First-principles data

We ran rev-vdW-DF2 on the reaction CH2CHCCH2* → CH2CCHCH* + H* on Ir(111) (remark: not checked against measurements) and found that its reaction energy (each species adsorbed separately) is 0.05 eV.